| Crystal | Symmetry | Functional | Remark | Formation energy [eV per atom] | measured |
|---|---|---|---|---|---|
| SnC$_{2}$O$_{6}$ | No. 21 | DFT (LDA) | doubtful: it includes the strain energy of another functional's geometry | -1.16 | - |
| ordered Sn$_{0.25}$Ge$_{0.25}$Si$_{0.5}$O$_{2}$ | No. 35 | DFT (r2SCAN) | doubtful: it includes the strain energy of another functional's geometry | -2.31 | - |
| MgCu$_{2}$S$_{2}$ | No. 115 | DFT (r2SCAN) | - | -0.70 | - |
| Ag$_{2}$Bi$_{2}$SO$_{3}$ | No. 44 | PBE+D3(BJ) | - | -0.59 | - |
| ordered Ti$_{0.5}$Hf$_{0.5}$ | No. 123 | DFT (PBEsol) | - | 0.09 | - |
| MgPtO2 | R-3m | DFT (PBE) | - | -0.90 | - |
| Cu$_{2}$FeOF$_{5}$ | No. 144 | PBE+U | - | -1.91 | - |
| ordered AlP$_{0.2}$As$_{0.4}$Sb$_{0.4}$ | No. 8 | PET-MAD-S 1.6 (machine-learned potential) | - | -0.46 | - |
| Co$_{3}$Pd | No. 166 | DFT (LDA) | doubtful: it includes the strain energy of another functional's geometry | 0.12 | - |
| K4NiAu6Pb2 | R-3m | DFT (PBE) | - | -0.21 | - |
| Ta$_{3}$CN$_{2}$ | No. 38 | DFT (r2SCAN) | - | -1.05 | - |
| Ba$_{2}$SiN$_{2}$Cl$_{2}$ | No. 12 | DFT (LDA) | - | -1.79 | - |
| half-Heusler TiNiSi | - | PET-OMat-S (machine-learned potential) | - | -0.75 | - |
| ordered Sn$_{0.25}$Ge$_{0.5}$Si$_{0.25}$O$_{2}$ | No. 47 | SevenNet-l3i5 (machine-learned potential) | - | -1.74 | - |
| ZrSiO$_{4}$ | No. 115 | DFT (PBE) | - | -2.52 | ZrSiO4 (zircon, I41/amd): formation enthalpy = -2023.8 kJ/mol (298 K) |
| CoPd$_{3}$Ge$_{2}$Si$_{2}$ | No. 6 | DFT (PBEsol) | - | -0.53 | - |